Calculated properties

formula	space group	system	theory	result
As₂CeNiRh	P4/nmm, No. 129	-	DFT (r2SCAN)	max. atomic moment 0.91 Bohr magnetons; μ_0M_s 0.04 T; magnitude of the spin polarisation of the Fermi-level density of states 34 %; lowest energy among non-FM spin configurations, referenced to FM -89 meV per magnetic atom
CeCoGe2	Cmcm	-	DFT (r2SCAN)	max. atomic moment 0.84 Bohr magnetons; μ_0M_s 0.00 T; magnitude of the spin polarisation of the Fermi-level density of states 0.00 %; lowest energy among non-FM spin configurations, referenced to FM -16 meV per magnetic atom
Th₃Tl₅	Cmcm, No. 63	(111) facet	r2SCAN+rVV10	workfunction 3.96 eV
Ca2P2O7	C2/c	(11-1) surface	band alignment in G0W0 (on r2SCAN's bands)	G0W0 ionization potential of the most stable surface 8.67 eV; G0W0 electron affinity of the most stable surface -0.09 eV
BNi₁₂Pd₄	Cmcm, No. 63	-	DFT (r2SCAN)	shear modulus G 77 GPa; Young's modulus 204 GPa
Lu₂O₇Si₂	P4₁2₁2, No. 92	-	DFT (r2SCAN)	bulk modulus B0 171 GPa
Hf3Zr2Hg4C4	R-3m	-	DFT (r2SCAN)	ΔEf -0.72 eV per atom
GeIr₂O₆	Pmma, No. 51	-	DFT (r2SCAN)	average volume per atom 10.2 Å^3/atom